Computed values

r2SCAN+rVV10 gives ZrGeF6 (P2/c) a highest phonon frequency of 615 cm-1, a highest longitudinal phonon frequency at gamma of 615 cm-1, a mean phonon frequency of 272 cm-1, a Debye temperature of the mean phonon frequency of 522 K, a widest phonon gap of 0 cm-1 and a zero point energy of 50.6 meV/atom.
DFT (r2SCAN) gives NdAsO4 (I41/a) a highest phonon frequency of 890 cm-1, a highest longitudinal phonon frequency at gamma of 890 cm-1, a mean phonon frequency of 388 cm-1, a Debye temperature of the mean phonon frequency of 744 K, a widest phonon gap of 235 cm-1 and a zero point energy of 72.1 meV/atom.
r2SCAN+rVV10 gives Ni(SCN)₂ (nickel thiocyanate) (No. 12) a highest phonon frequency of 2221 cm-1, a highest longitudinal phonon frequency at gamma of 2221 cm-1, a mean phonon frequency of 491 cm-1, a Debye temperature of the mean phonon frequency of 942 K, a widest phonon gap of 1366 cm-1 and a zero point energy of 91.3 meV/atom.
r2SCAN+rVV10 predicts that LiClO₄·3H₂O (No. 186) has a highest phonon frequency of 3753 cm-1, a highest longitudinal phonon frequency at gamma of 3753 cm-1, a mean phonon frequency of 946 cm-1, a Debye temperature of the mean phonon frequency of 1814 K, a widest phonon gap of 1950 cm-1 and a zero point energy of 175.8 meV/atom.